Calculated properties

When Al2LuO6Y (space group No. 44) is calculated with r2SCAN+D3(BJ) (remark: doubtful), the harmonic average of the effective mass of holes over crystal directions is 1.072 m_0. As measured, unstrained ClFPb (matlockite, P4/nmm) has a = 4.106, c = 7.23 Å and a density of 7.05 g/cm³. When matlockite (ClFPb) (space group No. 129) (-2.25% biaxial strain in the (001) plane) is calculated with DFT-PBEsol, the a is 3.970 Å, the unit-cell parameter c is 7.406 Å, the crystallographic density Dx is 7.445 g/cm^3, the mean nearest-neighbour distance is 2.676 Å, the d_min(Cl–first shell) is 3.014 Å and the maximum distance from Cl to its first-shell neighbors is 3.535 Å. When Fe3Ge (Pm-3m) is measured, the saturation moment per atom is 1.65 μB (cubic). When L12 Fe3Ge is calculated with DFT-PBEsol, the total magnetic moment per atom is 1.56 μB per atom. As measured, Fe (Im-3m) has a saturation moment per atom of 2.217 μB. When alpha-Fe is calculated with DFT (LDA), the total magnetic moment per atom is 2.11 μB per atom.